- I4 In1 Li1 O12 (No. 2), 2D slab, layer count 1: r²SCAN+D3(BJ)-ATM ionization energy 7.26 eV